DFT results

(101)-oriented alpha-cristobalite SiO₂ with 4.9 Q3 Si-OH surface sites per nm², band of the symmetric Hf-Cl stretch of Cl bonded to Hf (mixed with the skeletal bend at Hf bonded to three Cl and three O; one mode per cell) at the reacting site after the step Ta-O-H* + HfCl4 → Ta-O-HfCl3* + HCl (earlier: TaCl5 binds at O-H and loses Cl as HCl, then H2O replaces the grafted group's Cl with OH, releasing HCl (four times)), slab model with a cell area of 1.6 nm² / PBEsol (remark: not checked against measurements; the product may have lower forms; less sure, as it couples to atoms that were held; rough, from few k-points) / infrared intensity (per cell, summed over both in-plane directions): 160 km/mol
pristine Ir(111), band of the bend of IrH bonded to 9 Ir (the higher in wavenumber of 2 such; one mode per cell) at the reacting site before the step C5H5* + H* → CpH (earlier: CpH dissociates at a bond to H), slab model with a cell area of 1.0 nm² / r2SCAN+rVV10 (remark: not checked against measurements) / infrared intensity (per cell, field normal to the surface): 0.1 km/mol